First-principles data

We ran M08-SO on AsOF [P21] and found that its theoretical minimum direct band gap is 8.150 eV.
We ran PET-OMAD-S (machine-learned potential) on NbWCu2Al4 [C222] (C222 order) and found that its heat of formation is -0.12 eV/atom.
When Hf2ZrVN4 [Pmmm] (at 9 GPa) is calculated with HISS, the average volume per atom is 10.9 Å3/atom.
When BeNa₂GeO₄ [I-4, #82] (lattice parameters set to BeAg₂GeO₄ values) is calculated with r2SCAN meta-GGA, the bulk modulus is 78 GPa.
We ran AM05 on Ru2CuAl6 [C2/m] (at 2.5 GPa) and found that its density of electronic states g(E) within roughly 0.2 eV on either side of the Fermi level is 0.205 states/eV per atom.
When C$_4$H$_6$O$_2$Se$_2$ [P-1, #2] is calculated with HSE06+D3, the theoretical minimum direct band gap is 2.980 eV and the direction-averaged hole mass m$_h$ (harmonic mean) is 3.710 m_0.
When TmMn$_2$Sn$_2$ [I4/mmm, #139] is calculated with PBEsol+U+SOC, the theoretical E$_g$ is 0.00 eV.
We ran GFN1-xTB (tight binding) on In$_6$GaAlN$_8$ [P3m1, #156] (+1.2% (0001) biaxial strain) and found that its energy difference ΔE with respect to the unstrained lattice is 2.151 meV/atom and its ⟨σ$_∥$⟩ (tension positive) is 1.765 GPa.